First-principles data

Within HSE, GeNaTe₂ [P1̄] is found to have a calculated minimum direct band gap of 1.22 eV. Within r²SCAN, a neutral O vacancy in AlIr₂O₆ [P321] (O-rich regime) is found to have a defect formation energy of 3.91 eV. Within r²SCAN, Sc₂Te₄V [Cm] is found to have a dominant facet family's share of the equilibrium crystal shape (ECS) area of 52 %. Within r2SCAN+rVV10, N₂Nb₃ [Immm] is found to have a formation energy from the elements of -1.13 eV/atom.